Task: estimate the WC result for substitutional Zn on the Ga site in ordered Sc0.5Ga0.5N (space group R-3m) (under +1% of biaxial strain in the (0001) plane ({111} on the underlying cubic axes), 1 in 7).
Answer: theoretical largest energy gap near the Fermi level 1.524 eV and theoretical E_gap (HOMO-LUMO) 0.000 eV